{"formula": "sodium thioarsenate", "sg": "I-43m, no. 217", "xc": "DD-RSH-CAM with spin-orbit coupling", "calculated difference between the lowest direct and fundamental band gaps (E_dir − Eg) in DD-RSH-CAM [eV]": 0.00}
{"formula": "Cs2Te2S", "sg": "Cc, no. 9", "xc": "DD-RSH-CAM with spin-orbit coupling", "calculated difference between the lowest direct and fundamental band gaps (E_dir − Eg) in DD-RSH-CAM [eV]": 0.05}
{"formula": "KCd4P3", "sg": "R-3m", "xc": "DD-RSH-CAM with spin-orbit coupling", "calculated difference between the lowest direct and fundamental band gaps (E_dir − Eg) in DD-RSH-CAM [eV]": 0.00}
{"formula": "cubic boron arsenide", "xc": "DD-RSH-CAM with spin-orbit coupling", "calculated difference between the lowest direct and fundamental band gaps (E_dir − Eg) in DD-RSH-CAM [eV]": 2.20}
{"formula": "Ag2KPS4", "sg": "I-42m, no. 121", "xc": "DD-RSH-CAM with spin-orbit coupling", "calculated difference between the lowest direct and fundamental band gaps (E_dir − Eg) in DD-RSH-CAM [eV]": 0.38}
{"formula": "InAlSb2", "sg": "P-4m2", "xc": "DD-RSH-CAM with spin-orbit coupling", "calculated difference between the lowest direct and fundamental band gaps (E_dir − Eg) in DD-RSH-CAM [eV]": 0.00}
{"formula": "hafnium nitride iodide", "sg": "Pmmn, no. 59", "xc": "DD-RSH-CAM with spin-orbit coupling", "calculated difference between the lowest direct and fundamental band gaps (E_dir − Eg) in DD-RSH-CAM [eV]": 0.00}
{"formula": "TaBiBa2O6", "sg": "R-3, no. 148", "xc": "DD-RSH-CAM with spin-orbit coupling", "calculated difference between the lowest direct and fundamental band gaps (E_dir − Eg) in DD-RSH-CAM [eV]": 0.03}